DFT results

## amorphous HfO2 with 6.7 OH per nm², reaction HexSH → C6H13S* + H* (by S-H scission; HexSH = hexanethiol), 1.19 nm² cell
r²SCAN+rVV10 results
remark: one patch of a glass that a learned potential made; other bonds change too
product-state length of the newly formed H–O bond: 1.03 Å
product-state length of the newly formed S–Hf bond: 2.73 Å

## amorphous Al2O3 with 7.2 OH per nm², reaction O-H* + butanal → O-(butanal·H)*, 1.11 nm² cell
r²SCAN+rVV10 results
remark: includes a surface proton's move; one patch of a glass that a learned potential made; other bonds change too; the slab has a lower form
product-state length of the newly formed H–O bond: 1.01 Å
product-state length of the newly formed C–O bond: 1.50 Å